First-principles data

Task: estimate the r2SCAN+rVV10 result for Hf incorporated on the Ge sublattice (Hf_Ge) in Ge4Se3S (P-1) (an ordered alloy, on the 2i site with 1 S + 2 Se neighbours at a mean 2.53 Å).
Answer: d_min(Hf–S), q = +2 2.61 Å, off-center distance of the Hf dopant, charge state +2 0.72 Å, d_min(Hf–S), q = +1 2.49 Å and off-center distance of the Hf dopant, charge state +1 0.43 Å